Computed values

With DFT-r2SCAN, we obtain for NpCaLiN3 (No. 11) a m*_DOS (electrons) of 15 m_0, a conduction-band effective DOS at 300 K of 1.4e+21 cm⁻³, an energy separation to the next conduction band of the same spin of 0.04 eV, an effective mass of a hole (m*h) of 17 m_0, a density-of-states mass md* for holes of 14 m_0 and a valence band effective density of states Nv at 300 K of 1.3e+21 cm⁻³.

Calculations on InFeCu2S4 (No. 121) with DFT-r2SCAN yield a m*_DOS (electrons) of 3.8 m_0, a conduction-band effective DOS at 300 K of 1.8e+20 cm⁻³, an energy separation to the next conduction band of the same spin of 0.01 eV, an effective mass of a hole (m*h) of 1.6 m_0, a density-of-states mass md* for holes of 2.4 m_0 and a valence band effective density of states Nv at 300 K of 9.1e+19 cm⁻³.